Simulation summary

Formula & Symmetry & Method & v$_{t}$ (polycrystal) [km/s] & Debye characteristic temperature from elastic data [K] \\
\hline
ordered Al$_{0.5}$Ga$_{0.5}$Sb & P$\bar{4}$m2 & DFT (PBEsol) & 2.479 & 267.2 \\
ordered Zn$_{0.5}$Hg$_{0.5}$Te & P$\bar{4}$m2 & DFT (PBEsol) & 1.612 & 171.0 \\
Be3ZnSe4 & P-43m & PET-OMAD-S (machine-learned potential) & 3.062 & 384.7 \\
ordered CdSe$_{0.5}$S$_{0.5}$ & Cm & DFT (PBEsol) & 1.737 & 195.6 \\